H interstitial defect in a low-density amorphous InGaZnO₄ network (5.24 g cm⁻³), 168-atom cell, configuration 1 / HSE06 (relaxed in HSE06) + transition-state theory with r2SCAN prefactors (remark: a learned potential made the glass; the activation energy is too high, to judge by measurements) / diffusion activation energy of the defect (charge state +1, 100–400 °C): 1.21 eV / lg(D0 / cm² s⁻¹), charge state +1, Arrhenius fit over 100–400 °C: -1.3
Cl substituting for one Mo atom 2.3 Å beneath the stepped Mo(321) surface / RPBE on rescaled rev-vdW-DF2 geometries (remark: the same calculation in rev-vdW-DF2 missed its lab check on pure metals) / E_sub (Cl from HCl(g) − ½H₂(g), Mo to Mo(s)): 4.44 eV / segregation energy ΔE_seg referenced to a like site 4.0 Å beneath the surface (negative values favour this site): 0.08 eV